DFT results

Compound & Symmetry & Case & Method & Result \\
\hline
platinum & No. 225 & solute element Fe at the (111)-oriented free surface, unreconstructed, with the B step (close-packed, with a triangular microfacet), on the vicinal (332) surface with terraces 12.8 Å wide, one Fe per 8.3 Å of step, with Fe in place of a step-edge Pt atom & PBEsol & height above the unrelaxed step edge -0.21 Å; offset from the unrelaxed step edge towards the lower terrace -0.26 Å; shortest Fe-Pt distance 2.47 Å \\
nickel monoaluminide & No. 221 & adsorbed O* on the (110) facet, unreconstructed, with the step along [1-11], on the vicinal (5 4 -1) surface with terraces 10.5 Å wide, one O per 9.9 Å of step, with O at the step, bonded to 1 Al of the step's foot, 1 Al of the step's edge, 1 Al of the terrace and 1 Ni of the step's foot & PBEsol & height above the unrelaxed step edge -0.71 Å; offset from the unrelaxed step edge towards the lower terrace 1.87 Å; shortest O-Al distance 1.92 Å \\
rhodium metal & No. 225 & solute element Cu at the (111)-oriented free surface, unreconstructed, with the B step (close-packed, with a triangular microfacet), on the vicinal (332) surface with terraces 12.3 Å wide, one Cu per 8.0 Å of step, with Cu in place of a top-layer Rh atom at the step's foot & PBEsol & height above the unrelaxed step edge -2.16 Å; offset from the unrelaxed step edge towards the lower terrace 0.83 Å; shortest Cu-Rh distance 2.60 Å \\